First-principles data

DFT-PBEsol predicts that YScInN3 [Imm2] has a softest optical mode frequency at q = 0 (negative if unstable) of 119.1 cm-1, a mean clamped-ion dielectric constant of 9.530 and a long-wavelength index of refraction (isotropic average) of 3.087.
DFT-PBEsol gives SrFePbBi [I4/mmm] (remark: not the ground state) a volume per atom of 27.1 Å^3/atom.
vdW-DF-cx gives GePbO2 [P4mm] an enthalpy of formation of -1.25 eV atom⁻¹.
DFT-PBE predicts that Ti5Nb2C3N4 [R3m] (under 16 GPa) has a unit-cell edge length a of 3.006 Å, a c lattice constant of 51.89 Å, a ρ of 6.344 g/cm3, an average nearest-neighbor distance of 2.116 Å, a minimum distance from N to its nearest neighbors of 2.075 Å and a longest N–neighbour distance in the first coordination sphere of 2.197 Å.